DFT results

Formula  Space group  Method  Formation enthalpy [eV/atom]
Al₂Ag₂TaGe  I4/mmm  PET-OMat-S (machine-learned potential)  0.0